Computed values

According to rVV10, C$_{3}$H$_{7}$NO$_{2}$ in P$\bar{1}$, no. 2 (remark: doubtful: two programs disagree under rVV10) has a hole mass (harmonic mean over directions) of 7.609 m_e.
At the HSEsol level, Ca$_{2}$CoCuO$_{4}$ in Immm, no. 71 (Immm-type order, 100% pairs of dissimilar atoms) shows a density of states within about 0.4 eV of the Fermi level of 0.069 states/eV per atom, a spin polarisation near the Fermi level of -97.45 % and a largest spin moment on one atom of 2.576 μB.